Computed values

DFT (r2SCAN) run on monoclinic Li4BiInO6 [C2, #5] finished: conduction-band effective mass = 0.53 mₑ
r²SCAN+rVV10 run on triclinic C16H30Al2N2O2 [P-1, #2] finished: conduction-band effective mass = 3.20 mₑ
r²SCAN+U run on monoclinic Ti2O3 (dititanium trioxide) [C2/m, #12] finished: conduction-band effective mass = 4.60 mₑ
r²SCAN+U+rVV10 run on trigonal SrPbMnBr6 [P-31c, #163] finished: conduction-band effective mass = 0.72 mₑ
DFT (r2SCAN) run on tetragonal PdAlCrO6 [P4_2nm, #102] finished: conduction-band effective mass = 0.79 mₑ
r²SCAN+rVV10 run on C30H24N4 [P-1] finished: conduction-band effective mass = 17.00 mₑ
DFT (r2SCAN) run on tetragonal ordered Ba0.5Sr0.5AgTeF [P4mm, #99] finished: conduction-band effective mass = 0.29 mₑ
r²SCAN+rVV10 run on KBr7 [Cmcm] finished: conduction-band effective mass = 7.50 mₑ
DFT (r2SCAN) run on cubic Sr2CaTeO6 [Fm-3m, #225] finished: conduction-band effective mass = 0.44 mₑ
r²SCAN+rVV10 run on LaY2ScSe6 [R3] finished: conduction-band effective mass = 1.70 mₑ
r²SCAN+rVV10 run on triclinic C24H22I6S6 [P-1, #2] finished: conduction-band effective mass = 7.40 mₑ
r²SCAN+rVV10 run on triclinic KC6O3NH2Cl2 [P-1, #2] finished: conduction-band effective mass = 10.00 mₑ
DFT (r2SCAN) run on RbLiSiH6 [P312] finished: conduction-band effective mass = 0.48 mₑ
r²SCAN+rVV10 run on monoclinic TlErP2Se6 [P2_1, #4] finished: conduction-band effective mass = 1.50 mₑ
r²SCAN+rVV10 run on monoclinic KP2HS6 [C2/c, #15] finished: conduction-band effective mass = 0.85 mₑ
r²SCAN+U run on monoclinic RbCr2F7 [P2/m, #10] finished: conduction-band effective mass = 1.80 mₑ
r²SCAN+rVV10 run on triclinic C18H24Cl2N4O2 [P-1, #2] finished: conduction-band effective mass = 5.10 mₑ
DFT (r2SCAN) run on half-Heusler LiAlSi finished: conduction-band effective mass = 0.27 mₑ
r²SCAN+rVV10 run on NaGeP [R3m] finished: conduction-band effective mass = 0.29 mₑ
r²SCAN+rVV10 run on triclinic C8H19N2O2PS2 [P-1, #2] finished: conduction-band effective mass = 9.10 mₑ
r²SCAN+rVV10 run on orthorhombic CsK2MgBr5 [Immm, #71] finished: conduction-band effective mass = 0.38 mₑ
r²SCAN+U run on KMnHP3O10 [P-1] finished: conduction-band effective mass = 4.00 mₑ
r²SCAN+rVV10 run on FrSnSb [P63mc] finished: conduction-band effective mass = 0.17 mₑ
r²SCAN+rVV10 run on orthorhombic CsKPtSe2 [Imm2, #44] finished: conduction-band effective mass = 0.78 mₑ
r²SCAN+U+rVV10 run on monoclinic NiAu2F8 [C2, #5] finished: conduction-band effective mass = 2.40 mₑ
r²SCAN+rVV10 run on trigonal Zr3SBr7 [P3m1, #156] finished: conduction-band effective mass = 6.40 mₑ
r²SCAN+rVV10 run on tetragonal Ru(CO)6(BF4)2 [I4/m, #87] finished: conduction-band effective mass = 9.00 mₑ
r²SCAN+rVV10 run on RbKAs2P [Fmmm] finished: conduction-band effective mass = 0.53 mₑ
r²SCAN+rVV10 run on monoclinic SbPO4 (antimony orthophosphate) [P2_1/m, #11] finished: conduction-band effective mass = 2.30 mₑ
r²SCAN+rVV10 run on monoclinic C8H6Cu2I2N2 [P2_1/c, #14] finished: conduction-band effective mass = 15.00 mₑ
DFT (r2SCAN) run on cubic Sr4Bi6O19 [I23, #197] finished: conduction-band effective mass = 0.40 mₑ
r²SCAN+rVV10 run on cubic Fr2LiHoBr6 [Fm-3m, #225] finished: conduction-band effective mass = 1.40 mₑ